LDA predicts that B2NSb (Cm) has a density of states N(E) averaged over approximately EF ± 0.2 eV of 0.255 states/eV per atom and an average Fermi velocity of 6.934 10⁵ m/s. PBEsol predicts that Nd₂HgGeO₆ (No. 123) (in the unit cell of Nd₂HgSiO₆) has a density of states N(E) averaged over approximately EF ± 0.2 eV of 1.210 states/eV per atom, a spin polarisation in the vicinity of the Fermi level of 97.17 % and a largest on-site spin moment of 3.154 μB. PBE gives Zr₂SiO₃ (No. 187) a density of states N(E) averaged over approximately EF ± 0.2 eV of 0.581 states/eV per atom. PBEsol gives Sc₂In (No. 194) (+1% biaxial strain in (112̄0), no Poisson relaxation) a density of states N(E) averaged over approximately EF ± 0.2 eV of 1.374 states/eV per atom, a strain energy of 2.153 meV/atom and an average in-plane normal stress (+ tensile, − compressive) of 1.585 GPa. PBE predicts that La2TiGaO6 (P4/mmm) has a density of states N(E) averaged over approximately EF ± 0.2 eV of 0.335 states/eV per atom, a spin polarisation in the vicinity of the Fermi level of 46.78 % and a largest on-site spin moment of 0.365 μB. PBEsol predicts that MnPd (No. 194) (remark: not the ground state) has a density of states N(E) averaged over approximately EF ± 0.2 eV of 0.687 states/eV per atom, an average Fermi velocity of 4.697 10⁵ m/s, a spin polarisation in the vicinity of the Fermi level of -46.20 % and a largest on-site spin moment of 3.697 μB. Experimentally, MnPd (CuAuI type, P4/mmm) has an ordered moment of 4.4 μB (for Mn, 298 K, neutron diffraction). PBE gives CoCuMo2 (P4/mmm) a density of states N(E) averaged over approximately EF ± 0.2 eV of 0.997 states/eV per atom and an average Fermi velocity of 3.502 10⁵ m/s. r2SCAN gives TiNbCu₂ (No. 99) a density of states N(E) averaged over approximately EF ± 0.2 eV of 0.465 states/eV per atom and an average Fermi velocity of 3.833 10⁵ m/s. PBE gives La₂VMoN₄ (No. 187) a density of states N(E) averaged over approximately EF ± 0.2 eV of 0.408 states/eV per atom. optB88-vdW gives IrPd₃GeSi₃ (No. 6) a density of states N(E) averaged over approximately EF ± 0.2 eV of 0.246 states/eV per atom. r2SCAN gives Sn3C5 (P-43m) (remark: doubtful) a density of states N(E) averaged over approximately EF ± 0.2 eV of 0.109 states/eV per atom. LDA predicts that TaWMoP₃ (No. 8) ((100) in-plane biaxial strain of -1%) has a density of states N(E) averaged over approximately EF ± 0.2 eV of 0.491 states/eV per atom. LDA+SOC gives WPtSe2Te2 (P3m1) a density of states N(E) averaged over approximately EF ± 0.2 eV of 0.465 states/eV per atom. WC predicts that a sheet of HfSe2 (on the lattice of NbSe2) has a density of states N(E) averaged over approximately EF ± 0.2 eV of 0.245 states/eV per atom. LDA predicts that Ni₄SiPd₃ (No. 6) (non-spin-polarized) has a density of states N(E) averaged over approximately EF ± 0.2 eV of 1.296 states/eV per atom. PBEsol gives HfZrN2 (C2/m) (+2.4% biaxial strain in the (010) plane) a density of states N(E) averaged over approximately EF ± 0.2 eV of 0.311 states/eV per atom, a strain energy of 21.32 meV/atom and an average in-plane normal stress (+ tensile, − compressive) of 12.06 GPa.